Simulation summary

Within r²SCAN+U+rVV10, CuMnVO4 in Cmcm is found to have an incompressibility of 127 GPa.

Pd5PbAs in P4/mmm was studied in PBEsol, where its incompressibility equals 159 GPa.